Simulation summary

SnSi3 in R3m, P substituting for Si (next to 3 Si and 1 Sn), under +3% of biaxial strain in the (0001) plane ({111} on the underlying cubic axes), 1 in 21 / GGA-PBEsol (remark: doubtful) / net spin magnetic moment per cell 0.448 μB / largest local spin magnetic moment μ_spin 0.017 μB
zinc(II) oxide, O-site N (NO), sublattice concentration 1/18 / PBE+D3(BJ) / net spin magnetic moment per cell 0.998 μB / largest local spin magnetic moment μ_spin 0.426 μB
RbMg₂AsSe in I4̄m2, no. 119, neutral Rb self-interstitial (Rbᵢ), 25-atom supercell, -1% in-plane biaxial strain, (001)-oriented in the ordered crystal's frame / GGA-PBE (remark: doubtful) / net spin magnetic moment per cell 0.094 μB / largest local spin magnetic moment μ_spin 0.011 μB
2H-tungsten telluride, W-site vanadium, sublattice concentration 1/8 / rev-vdW-DF2 (remark: doubtful: the moment doesn't fit the electron count, so bands are partly filled on this k-mesh) / net spin magnetic moment per cell 0.510 μB / largest local spin magnetic moment μ_spin 0.276 μB
HfSiC₂ in P3m1, no. 156, neutral vacant Si site (VSi) (site 1 of 3), 36-atom supercell / r²SCAN / net spin magnetic moment per cell 2 μB / largest local spin magnetic moment μ_spin 0.389 μB
ordered Ga₀.₅Al₀.₅P in R3m, no. 160, neutral antisite Al on the P sublattice (AlP) (next to 1 Al and 3 Ga), 28-atom supercell / GGA-PBE (remark: doubtful: the moment doesn't fit the electron count, so bands are partly filled on this k-mesh) / net spin magnetic moment per cell 1.837 μB / largest local spin magnetic moment μ_spin 0.131 μB
β-Si3N4 in P63/m, O substituting for N (site 2 of 2), 1 in 16 / r²SCAN (remark: doubtful) / net spin magnetic moment per cell 0.111 μB / largest local spin magnetic moment μ_spin 0.011 μB
ordered Ga₀.₅Al₀.₅Sb in P3m1, no. 156, neutral vacant Al site (VAl) (site 3 of 3), 36-atom supercell / GGA-PBEsol (remark: doubtful) / net spin magnetic moment per cell 1 μB
2H-tungsten disulphide, neutral antisite W on the S sublattice (WS), 24-atom supercell / r2SCAN+rVV10 / net spin magnetic moment per cell 2 μB / largest local spin magnetic moment μ_spin 1.690 μB
KCNS in Pbcm, no. 57, N-site O (ON), sublattice concentration 1/8 / GGA-PBEsol / net spin magnetic moment per cell 1 μB / largest local spin magnetic moment μ_spin 0.139 μB
ordered MoS₁.₅Te₀.₅ in P3m1, no. 156, neutral vacant Mo site (VMo) (next to 3 S and 3 Te), 24-atom supercell / PBE+D3(BJ) (remark: doubtful: the moment doesn't fit the electron count, so bands are partly filled on this k-mesh) / net spin magnetic moment per cell 0.616 μB / largest local spin magnetic moment μ_spin 0.083 μB
LiCrAsBr in P3m1, no. 156, neutral vacant As site (VAs), 36-atom supercell / PBE+U / net spin magnetic moment per cell 30 μB / largest local spin magnetic moment μ_spin 3.970 μB
ordered In₀.₇₅Ga₀.₂₅Se in P3m1, no. 156, neutral vacant Ga site (VGa), 32-atom supercell / PBE+D3(BJ) (remark: doubtful: the moment doesn't fit the electron count, so bands are partly filled on this k-mesh) / net spin magnetic moment per cell 0.778 μB / largest local spin magnetic moment μ_spin 0.066 μB
SbNiO₃ in R3, no. 146, neutral vacant Sb site (VSb) (site 2 of 2), 40-atom supercell / DFT-LDA (remark: doubtful) / net spin magnetic moment per cell 0.128 μB / largest local spin magnetic moment μ_spin 1.323 μB
LaYAl₂O₆ in R32, no. 155, Al-site Cd (CdAl), sublattice concentration 1/8 / r2SCAN+rVV10 / net spin magnetic moment per cell 1 μB
Cd6SSe5 in Cm, neutral Cd vacancy (site 5 of 6), 24-atom cell / PBEsol+D3(BJ) (remark: doubtful) / net spin magnetic moment per cell 0.341 μB / largest local spin magnetic moment μ_spin 0.112 μB